First-principles data

r²SCAN+rVV10 run on La2Pa in I4/mmm, (001) surface finished: work function = 3.44 eV
r2SCAN meta-GGA run on trigonal Re₃CO in P-3m1, no. 164, (0001) slab finished: work function = 6.52 eV
r2SCAN meta-GGA run on monoclinic Pt₃W in C2/m, no. 12, (31-2) slab finished: work function = 5.32 eV
r2SCAN meta-GGA run on ScHfSn in P4/nmm, (001) surface finished: work function = 3.55 eV
r2SCAN meta-GGA run on monoclinic Cu₄Ni₁₅Fe in P2₁/m, no. 11, (001) slab finished: work function = 4.65 eV
r2SCAN meta-GGA run on Nb6Tc7Al in R-3, (41-50) surface finished: work function = 4.18 eV
r2SCAN meta-GGA run on Ti2VO5 in Cmcm, (100) surface finished: work function = 3.52 eV
r2SCAN meta-GGA run on Zr2Al4C5 in R-3m, (0001) surface finished: work function = 4.26 eV